Ba$_2$O$_5$Y$_2$ (#12), O$_{i}$ center, in the growth that favours it most
functional: r²SCAN with HSE06 band edges
remark: further charges may be stable
defect formation energy ΔH$_D$,q (q = 0, E$_F$ = E$_V$): 1.46 eV
defect formation energy ΔH$_D$,q (q = -1, E$_F$ = E$_V$): 3.16 eV
defect formation energy ΔH$_D$,q (q = -2, E$_F$ = E$_V$): 5.16 eV

antifluorite dicalcium germanide, La$_{Ca}$ center, in the growth that favours it most
functional: r²SCAN with HSE06 band edges
defect formation energy ΔH$_D$,q (q = +1, E$_F$ = E$_V$): -0.78 eV
defect formation energy ΔH$_D$,q (q = 0, E$_F$ = E$_V$): 0.22 eV

(1 1 0) Al$_7$O$_{16}$Sr$_6$ surface (#220), a half layer of Al$_2$O$_4$ termination above Al, O, SrO$_2$, AlO, Sr, 2 O, Sr$_2$Al, 2 O, Sr, AlO, SrO$_2$, O, Al and Al$_2$O$_4$
functional: r2SCAN
directionally averaged tensile surface stress: 0.9 N/m

ordered Ga$_{0.5}$Al$_{0.5}$Sb (#122), C$_{Sb}$ center, in the growth that favours it most
functional: r²SCAN+rVV10 with HSE06 band edges
defect formation energy at mid-gap: 1.80 eV

CuZnGaSe3 (Cm), Ga vacancy, in the growth that favours it most
functional: r²SCAN with HSE06 band edges
remark: further charges may be stable
defect formation energy at mid-gap: 1.10 eV

Bi$_2$CaHfO$_6$ (#146), F$_{O}$ center, site 9b at 0.03 0.75 0.61, in the growth that favours it most
functional: r²SCAN with HSE06 band edges
remark: further charges may be stable
defect formation energy at mid-gap: 0.29 eV

MgZnSe2 (Pmn21), Co on Mg's site
functional: r²SCAN+rVV10 with HSE06 band edges
(+1/0) defect level above the top of the valence band: 0.18 eV
(+1/0) defect level below the bottom of the conduction band: 2.83 eV
(0/-1) defect level above the top of the valence band: 2.69 eV
(0/-1) defect level below the bottom of the conduction band: 0.32 eV

antifluorite potassium hexachloroplatinate, V$_{Cl}$ center
functional: DD-RSH-CAM
(+1/0) defect level above the top of the valence band: 1.93 eV
(+1/0) defect level below the bottom of the conduction band: 2.79 eV
(0/-1) defect level above the top of the valence band: 3.93 eV
(0/-1) defect level below the bottom of the conduction band: 0.79 eV

P$_2$S$_6$SbTl (#4), Cl$_{S}$ center, site 2a at 0.33 0.42 0.0, in the growth that favours it most
functional: r²SCAN+rVV10 with HSE06 band edges
defect formation energy ΔH$_D$,q (q = +1, E$_F$ = E$_V$): -0.64 eV
defect formation energy ΔH$_D$,q (q = -1, E$_F$ = E$_V$): 2.38 eV

BaCrS2 (P4/nmm), neutral Cr vacancy, Cr-rich
functional: r2SCAN
unrelaxed defect formation energy: 0.81 eV
change in total magnetic moment: 4.9 Bohr magnetons

kesterite Cu2ZnSnSe4 (I-4), Zn on Sn's site
functional: r²SCAN with HSE06 band edges
remark: further charges may be stable
number of unpaired electrons per defect of charge -1: 1
number of unpaired electrons per defect of charge -2: 0.00

sapphire (alumina), Ti$_{Al}$–F$_{O}$ complex
functional: r2SCAN
(+2/+1) defect level above the top of the valence band: 3.01 eV
(+1/0) defect level above the top of the valence band: 4.75 eV
(0/-2) defect level above the top of the valence band: 6.70 eV